Computed values

Formula, Symmetry, Method, Density of states within about 0.2 eV of the Fermi level [states/eV per atom]
trigonal AgAl₅, P3̄m1, DFT-HSE06, 0.329